Simulation summary

## SnPtS2Se2, sheet
rev-vdW-DF2 results
remark: doubtful
IP: 5.54 eV